Within RPBE, atomic N/Mo(110), clean surface (coverage 0.89 per nm²) is found to have a shortest bond from adsorbate N to surface Mo of 1.97 Å.